Relaxed structures from a DFT study of interstitial C near the interface of Al2O3 on 4H-SiC(0001)

They can include metastable forms and reference structures, such as a clean host or a free molecule. Learned potentials proposed many of the starting structures, and made any amorphous part.

A periodic cell (Al100C151H8O162Si150, charge -1, net moment 1 μB), relaxed in HSE06:
571
Lattice="10.6706 11.0892 0 -11.5242 11.0892 0 0.2194 0.2714 24.2736" pbc="T T T"
C -3.324 11.889 0.134
C 7.743 11.888 0.121
C 0.049 0.06 0.241
C -0.751 3.108 0.179
C -3.772 3.762 0.208
C -4.601 6.671 0.222
C 0.463 8.251 0.176
C -5.507 9.637 0.196
C -1.192 14.19 0.232
C -4.202 14.84 0.211
C 3.869 15.549 0.194
C -7.211 15.553 0.18
C -5.04 17.769 0.219
C 0.001 19.308 0.206
C 1.315 5.271 0.35
C -7.66 7.529 0.292
C -2.417 8.929 0.27
C 5.591 9.651 0.253
C -8.492 10.474 0.32
C 2.606 10.53 0.345
C -0.364 11.194 0.297
C -6.33 12.61 0.337
C 4.757 12.629 0.344
C -9.253 13.426 0.296
C -2.87 19.999 0.276
C -1.617 6.001 0.417
C 3.468 7.576 0.363
C 1.801 13.458 0.385
C 0.868 16.345 0.377
C -2.061 17.078 0.434
Si 0.489 1.835 0.775
Si -2.475 2.53 0.765
Si -6.347 6.208 0.778
Si 4.758 6.212 0.788
Si -4.198 8.414 0.803
Si 6.889 8.419 0.828
Si -5.017 11.358 0.814
Si 6.066 11.37 0.835
Si -2.907 13.618 0.797
Si -3.351 5.464 0.895
Si 1.72 7.048 0.857
Si -7.166 9.216 0.934
Si -10.222 9.902 0.889
Si 0.889 9.933 0.903
Si -2.084 10.694 0.881
Si 8.999 10.683 0.853
Si 0.043 12.948 0.88
Si -5.901 14.373 0.858
Si 5.196 14.38 0.855
Si -3.791 16.551 0.896
Si 1.273 18.125 0.869
Si 2.656 4.064 0.955
Si -0.367 4.755 1.034
Si -1.164 7.723 0.977
Si 3.934 9.26 0.984
Si -8.023 12.165 1.001
Si 3.076 12.205 1.024
Si 2.218 15.171 1.011
Si -1.613 18.802 0.995
Si -0.813 15.846 1.065
C 0.508 1.802 2.712
C -2.482 2.535 2.707
C -6.351 6.241 2.715
C 4.744 6.241 2.72
C -4.184 8.449 2.723
C 6.905 8.446 2.743
C -5.043 11.395 2.735
C -2.917 13.622 2.73
C 2.627 4.032 2.816
C -3.351 5.485 2.783
C 1.765 6.991 2.767
C -1.198 7.721 2.835
C -7.195 9.212 2.801
C 3.901 9.242 2.842
C -10.178 9.932 2.782
C 0.924 9.943 2.791
C -2.067 10.678 2.773
C 9.022 10.673 2.755
C 6.05 11.407 2.75
C -8.038 12.159 2.838
C 0.073 12.907 2.78
C -5.911 14.371 2.76
C 5.189 14.378 2.76
C -3.789 16.573 2.788
C 1.329 18.072 2.78
C -0.365 4.753 2.867
C 3.057 12.178 2.861
C 2.199 15.135 2.858
C -0.801 15.844 2.894
C -1.639 18.805 2.852
Si -1.212 1.312 3.364
Si 0.922 3.51 3.425
Si -2.086 4.245 3.416
Si -5.066 5.013 3.389
Si 3.052 5.767 3.404
Si 0.076 6.49 3.449
Si -2.923 7.217 3.4
Si -5.901 7.958 3.37
Si 5.189 7.965 3.384
Si -8.905 8.703 3.418
Si 2.197 8.71 3.428
Si -0.787 9.454 3.424
Si -3.773 10.172 3.386
Si 7.321 10.174 3.388
Si -6.742 10.921 3.421
Si 4.356 10.942 3.447
Si -9.763 11.656 3.403
Si 1.338 11.667 3.429
Si -1.647 12.406 3.398
Si -4.623 13.128 3.37
Si 6.482 13.136 3.367
Si -7.605 13.892 3.43
Si 3.497 13.905 3.449
Si -2.524 15.337 3.433
Si -5.499 16.099 3.394
Si 2.627 16.868 3.42
Si -3.36 18.303 3.416
Si -1.221 20.54 3.418
Si 0.491 14.615 3.464
Si -0.36 17.582 3.466
C -1.216 1.314 5.275
C 0.92 3.514 5.311
C -2.081 4.257 5.305
C -5.067 5.013 5.287
C 3.048 5.751 5.301
C 0.067 6.482 5.326
C -2.929 7.223 5.293
C -5.912 7.96 5.277
C 5.182 7.958 5.287
C -8.903 8.699 5.31
C 2.193 8.699 5.316
C -0.792 9.45 5.308
C -3.781 10.174 5.283
C 7.315 10.174 5.287
C -6.763 10.919 5.305
C 4.335 10.928 5.324
C -9.76 11.656 5.296
C 1.338 11.659 5.314
C -1.648 12.405 5.297
C -4.636 13.131 5.278
C 6.467 13.136 5.276
C -7.616 13.881 5.314
C 3.484 13.888 5.328
C 0.492 14.612 5.339
C -2.513 15.347 5.321
C -5.498 16.097 5.292
C 2.624 16.848 5.312
C -0.363 17.573 5.341
C -3.361 18.308 5.308
C -1.221 20.538 5.306
Si 0.487 1.794 5.925
Si -2.506 2.535 5.916
Si 2.624 4.022 5.93
Si -0.367 4.75 5.928
Si -3.358 5.498 5.916
Si -6.339 6.244 5.926
Si 4.754 6.239 5.927
Si 1.771 6.973 5.943
Si -1.223 7.72 5.921
Si -4.211 8.453 5.916
Si 6.884 8.453 5.923
Si -7.192 9.191 5.924
Si 3.905 9.194 5.929
Si -10.184 9.931 5.927
Si 0.915 9.932 5.933
Si -2.079 10.677 5.917
Si 9.02 10.679 5.913
Si -5.058 11.406 5.915
Si 6.043 11.411 5.919
Si -8.051 12.15 5.92
Si 3.048 12.157 5.933
Si 0.058 12.887 5.939
Si -2.94 13.625 5.929
Si -5.907 14.372 5.92
Si 5.197 14.377 5.92
Si 2.2 15.119 5.942
Si -0.8 15.844 5.945
Si -3.792 16.586 5.93
Si 1.343 18.068 5.949
Si -1.653 18.811 5.93
C 0.488 1.79 7.81
C 2.621 4.017 7.819
C -0.371 4.748 7.813
C -3.354 5.501 7.798
C 4.751 6.236 7.816
C 1.766 6.962 7.826
C -1.226 7.72 7.795
C -4.219 8.453 7.801
C 6.876 8.453 7.809
C -7.201 9.191 7.817
C 3.897 9.192 7.82
C 0.914 9.922 7.812
C -2.084 10.676 7.8
C 9.014 10.677 7.799
C -5.072 11.403 7.798
C 6.028 11.404 7.801
C -8.055 12.148 7.804
C 3.042 12.153 7.81
C 0.058 12.883 7.818
C -2.949 13.624 7.817
C 8.153 13.624 7.806
C -5.908 14.373 7.809
C 5.193 14.376 7.806
C 2.194 15.111 7.825
C -0.803 15.841 7.826
C -3.786 16.589 7.812
C 4.327 17.329 7.813
C 1.338 18.055 7.831
C -1.655 18.811 7.806
C 0.488 21.01 7.811
Si -0.807 3.016 8.425
Si -1.65 5.999 8.434
Si -4.632 6.726 8.446
Si 0.479 8.194 8.441
Si -2.514 8.947 8.428
Si 8.582 8.949 8.435
Si -8.483 10.428 8.448
Si 2.616 10.429 8.446
Si -0.369 11.149 8.43
Si -3.378 11.894 8.437
Si 7.722 11.896 8.434
Si -6.344 12.644 8.423
Si 4.756 12.647 8.42
Si -9.327 13.38 8.443
Si 1.768 13.384 8.444
Si -1.238 14.108 8.434
Si -7.193 15.598 8.444
Si 3.907 15.602 8.44
Si -2.082 17.091 8.446
Si 0.051 19.284 8.45
Si -0.795 22.237 8.431
Si 1.334 5.236 8.459
Si 3.47 7.466 8.453
Si -5.494 9.681 8.456
Si 5.603 9.682 8.459
Si -4.211 14.88 8.464
Si 6.893 14.882 8.452
Si 0.904 16.33 8.463
Si -5.063 17.815 8.454
Si 3.044 18.556 8.455
C -0.826 2.997 10.301
C -1.64 6.013 10.305
C -4.632 6.721 10.325
C 3.456 7.46 10.346
C 0.481 8.18 10.326
C -2.523 8.952 10.301
C 8.572 8.952 10.31
C -8.489 10.436 10.348
C 2.61 10.438 10.342
C -0.369 11.133 10.309
C -3.403 11.885 10.33
C 7.694 11.887 10.328
C -6.35 12.654 10.294
C 4.749 12.657 10.287
C 1.77 13.385 10.348
C -1.253 14.089 10.31
C -7.195 15.589 10.342
C 3.902 15.594 10.333
C -2.071 17.102 10.317
C -5.062 17.809 10.335
C 3.031 18.55 10.35
C 0.054 19.266 10.341
C -0.795 22.219 10.315
C 1.325 5.216 10.367
C -5.507 9.677 10.359
C 5.589 9.676 10.364
C -9.326 13.383 10.352
C -4.207 14.897 10.386
C 6.894 14.901 10.369
C 0.896 16.309 10.368
Si 0.473 1.777 10.895
Si -0.417 4.732 10.939
Si 4.761 6.236 10.943
Si -1.24 7.735 10.941
Si 3.879 9.185 10.948
Si 0.908 9.896 10.936
Si -2.097 10.667 10.895
Si 8.998 10.668 10.901
Si 3.059 12.166 10.938
Si 0.047 12.866 10.893
Si -2.965 13.602 10.897
Si 8.131 13.606 10.889
Si -5.91 14.361 10.943
Si 5.191 14.368 10.921
Si 2.197 15.107 10.939
Si -0.845 15.824 10.946
Si 4.339 17.327 10.939
Si 2.626 4.014 10.953
Si -3.315 5.561 11.022
Si 1.748 6.939 10.952
Si -4.221 8.438 10.982
Si 6.874 8.437 10.993
Si -7.215 9.185 10.954
Si -5.118 11.405 10.976
Si 5.979 11.406 10.97
Si -8.038 12.161 10.952
Si -3.746 16.648 11.034
Si 1.326 18.026 10.963
Si -1.671 18.825 10.954
Si 0.481 20.982 10.952
H 0.489 1.74 12.37
H 4.734 6.213 12.432
H 0.069 12.822 12.368
H 4.316 17.298 12.428
O -0.565 4.631 12.516
O -2.02 10.732 12.529
O 9.06 10.733 12.533
O -0.98 15.73 12.527
O 2.786 4.011 12.633
O -3.127 5.735 12.645
O 1.81 6.907 12.603
O -1.355 7.903 12.59
O -4.186 8.31 12.576
O 6.907 8.303 12.589
O -7.315 9.284 12.594
O 3.767 9.284 12.595
O 0.892 9.703 12.575
O -5.332 11.496 12.611
O 5.758 11.49 12.605
O -7.903 12.239 12.625
O 3.189 12.249 12.609
O -3.071 13.518 12.559
O 8.01 13.532 12.552
O -5.934 14.25 12.62
O 5.164 14.273 12.592
O 2.341 15.107 12.618
O 1.4 17.973 12.622
O -1.788 18.989 12.604
O 0.46 20.777 12.593
O -3.556 16.822 12.657
Al -3.002 7.429 13.535
Al -6.834 10.84 13.499
Al 4.244 10.86 13.477
Al 3.566 13.968 13.543
Al 2.006 8.475 13.638
Al -7.534 13.925 13.586
Al -3.433 18.508 13.552
Al -1.767 4.04 13.656
Al -0.946 9.428 13.66
Al -4.627 13.389 13.723
Al 6.453 13.396 13.714
Al -2.167 15.138 13.679
Al 1.561 19.561 13.68
Al -1.376 20.499 13.69
Al -1.968 12.108 13.759
Al 9.121 12.101 13.765
Al 2.108 16.48 13.939
Al 2.561 5.352 13.965
O -0.794 2.58 14.165
O -1.198 13.671 14.168
O -0.629 11.096 14.41
O 10.457 11.085 14.408
O -3.407 3.743 14.554
O -2.4 8.888 14.596
O -8.394 10.103 14.58
O 2.714 10.126 14.58
O -3.578 12.087 14.595
O 7.506 12.091 14.597
O 4.644 12.961 14.61
O -3.802 14.822 14.565
O -2.84 19.972 14.616
O 2.883 7.032 14.69
O 0.468 8.759 14.719
O -6.463 12.922 14.675
O 3.465 15.429 14.73
O 2.433 18.132 14.725
O 3.899 4.295 14.774
O 0.027 19.822 14.757
O 1.231 4.511 14.938
Al -10.021 11.006 14.853
Al 1.085 11.006 14.856
O -9.535 12.725 14.871
O 1.605 12.722 14.874
O -1.385 5.187 15.029
O 0.818 15.603 14.958
Al 0.679 2.76 15.099
O -5.907 10.325 15.066
O 5.135 10.43 15.117
Al 0.288 13.846 15.075
O -1.778 16.266 15.065
O -3.501 6.818 15.21
O -3.901 17.882 15.235
Al -3.205 5.125 15.675
Al -3.607 16.187 15.71
Al -4.464 11.155 15.754
Al 6.65 11.166 15.781
Al 0.093 5.469 15.921
Al -7.257 9.556 16.02
Al 3.807 9.574 16.035
Al -0.306 16.549 15.979
Al -2.965 8.378 16.201
Al 4.236 12.407 16.232
Al -3.378 19.448 16.224
Al 2.821 7.126 16.446
Al -6.839 12.505 16.368
Al 3.939 15.428 16.422
O 0.937 6.867 16.545
Al 0.351 8.594 16.526
Al -7.13 15.405 16.477
Al 2.385 18.219 16.486
O -10.545 10.594 16.592
O 0.608 10.617 16.602
O 0.519 17.954 16.611
Al -0.066 19.692 16.603
O -0.151 2.376 16.685
O -0.498 13.421 16.67
O -5.32 15.423 16.731
O 5.711 15.428 16.718
O -6.589 7.954 16.826
O 4.515 7.996 16.797
O -8.802 8.847 16.815
O 2.273 8.823 16.777
O -3.746 10.007 16.875
O 7.347 9.996 16.889
O 5.887 12.429 16.872
O -5.129 12.455 16.882
O -7.575 11.039 16.974
O -1.395 8.471 17.114
O 3.466 11.035 17.055
O 3.55 13.796 17.143
O 3.214 5.515 17.214
O -1.834 19.52 17.16
O -2.336 5.05 17.285
O -7.516 13.845 17.307
O -2.693 16.077 17.319
O 2.775 16.579 17.266
Al 0.239 0.885 17.534
O 0.234 4.724 17.567
Al -0.145 11.949 17.569
Al 6.346 14.01 17.635
O -0.114 15.774 17.636
Al -1.191 3.583 17.7
O -3.826 7.447 17.69
Al -4.637 14.02 17.673
O -4.248 18.496 17.704
Al -9.136 10.439 17.786
Al -1.475 14.595 17.753
Al 1.932 10.291 17.881
O 8.01 13.636 17.914
O -2.957 13.632 18.061
Al -5.484 7.776 18.2
Al 5.623 7.787 18.163
O -9.644 12.142 18.221
Al 1.797 5.169 18.311
Al -2.507 6.45 18.345
O 1.445 12.018 18.447
Al 1.417 16.227 18.43
Al -2.934 17.484 18.357
O -1.407 11.157 18.528
O 9.607 11.349 18.535
Al 2.802 13.136 18.607
O 0.128 20.102 18.636
O 0.557 9.096 18.651
Al -3.992 10.306 18.651
Al 7.143 10.329 18.674
Al -1.238 9.075 18.942
O -5.559 9.472 18.89
O 5.576 9.459 18.897
Al -8.348 13.166 18.885
Al -1.631 20.018 19.018
O 2.208 3.623 19.148
O 1.901 14.589 19.199
O -0.825 2.949 19.348
O 2.847 9.592 19.266
O -8.375 9.949 19.273
O -0.874 13.68 19.255
O -5.289 14.546 19.331
O 5.706 14.54 19.332
O -1.292 7.218 19.357
O -6.736 12.256 19.437
Al -2.3 12.483 19.416
Al 8.655 12.624 19.386
O -1.729 18.228 19.398
O -5.746 6.459 19.517
O 1.709 6.474 19.521
O 5.259 6.482 19.487
O 6.863 11.922 19.541
O 4.111 12.212 19.535
O -2.947 9.278 19.577
O 8.191 9.299 19.596
O -4.074 11.879 19.555
Al 4.307 10.414 19.66
Al -6.794 10.479 19.663
O 1.275 17.508 19.687
O -2.988 5.512 19.767
O -3.465 16.592 19.782
Al 1.367 19.533 19.833
Al -4.641 5.104 19.942
Al 1.644 8.346 19.871
Al -5.118 16.198 19.953
Al 0.741 3.118 20.077
Al 0.563 13.923 20.187
Al -5.398 13.093 20.391
Al 5.496 13.128 20.429
O -7.715 8.145 20.636
O -8.895 12.419 20.666
C 1.226 1.412 20.772
Al -1.628 6.312 20.888
O -0.964 9.597 20.944
Al -2.135 17.372 20.94
Al 4.295 6.863 21.003
O -1.388 20.632 20.996
O 0.588 4.496 21.13
Al -6.661 6.909 21.064
O 1.167 12.481 21.083
O 2.801 7.785 21.18
O -1.76 12.122 21.175
O 9.036 12.124 21.185
O 0.252 15.29 21.22
Al 1.607 5.997 21.388
Al -2.639 9.174 21.378
Al 8.408 9.159 21.427
O 4.363 10.147 21.408
Al 10.605 11.267 21.441
Al 1.06 16.938 21.436
O 3.488 5.366 21.549
O 1.243 9.607 21.514
O -6.614 10.374 21.453
Al -0.168 11.183 21.475
O 0.937 20.166 21.518
O 0.023 7.05 21.63
O 4.02 13.681 21.609
O 3.003 16.588 21.621
O -2.798 7.392 21.696
O -4.095 13.413 21.738
O -6.715 13.677 21.674
O -0.539 17.939 21.741
O -3.346 18.459 21.669
O -4.666 5.15 21.783
O 5.588 7.772 21.826
O -5.347 7.901 21.848
O 6.753 13.438 21.792
O -5.109 16.178 21.795
O -1.854 4.777 22.037
O 7.097 10.278 21.988
O -3.837 10.374 21.967
O -2.272 15.807 22.022
Al -8.094 9.337 22.066
Al 2.861 9.427 22.175
Al -7.999 12.473 22.164
Al 2.614 12.596 22.157
Al -3.11 12.002 22.374
Al 7.728 11.964 22.379
Al -3.428 3.968 22.51
Al -0.07 8.652 22.498
Al -5.358 9.62 22.5
Al -3.834 15.025 22.507
Al -0.493 19.68 22.506
Al -4.197 6.792 22.56
Al 5.559 9.473 22.589
Al -7.403 15.147 22.595
Al 3.553 15.199 22.629
Al -4.718 17.834 22.553
Al -0.229 4.328 22.713
Al -0.683 15.356 22.758
O -1.78 9.155 23.14
O -8.269 10.938 23.116
O 2.81 11.069 23.13
O -8.698 13.831 23.128
O -2.274 20.144 23.148
O -0.572 22.234 23.123
O 1.255 5.36 23.205
O -7.527 8.084 23.156
O -0.113 11.413 23.161
O 2.22 13.958 23.21
O 0.804 16.391 23.24
O 3.758 8.464 23.325
H -6.063 12.901 23.518
H 4.949 12.891 23.525
H -1.369 6.332 23.602
H -1.781 17.411 23.621
